1. TaTiSi3C5 (Cm): r2SCAN+rVV10 (remark: doubtful: it includes the strain energy of another functional's geometry) E_mix (ref. Ti₂Si₃C₅ and Ta₂Si₃C₅, both Cm) -12.13 meV/atom